1. gas-phase dissociation Sn(dmamp)2⁻ (rearranged) → Sn(dmamp) + dmamp⁻, dmamp: 1-dimethylamino-2-methyl-2-propoxo: ωB97M-V//ωB97X-D3(BJ) (remark: not checked against measurements; the ion is at best metastable) dissociation energy at 0 K 1.94 eV
2. gas-phase dissociation Ge(allyl)Cl3⁺ → GeCl3⁺ + allyl: ωB97M-V//ωB97X-D3(BJ) (remark: not checked against measurements) dissociation energy at 0 K 1.89 eV
3. the gas-phase dissociation HfCl(OH)⁻ → Hf(OH) + Cl⁻: ωB97M-V//ωB97X-D3(BJ) (remark: not checked against measurements) dissociation energy at 0 K 2.31 eV
4. gas-phase dissociation Ni(dmap)2⁺ → Ni(dmap) + dmap⁺ (rearranged), dmap: 1-dimethylamino-2-propoxo: ωB97M-V//ωB97X-D3(BJ) (remark: not checked against measurements) dissociation energy at 0 K 2.88 eV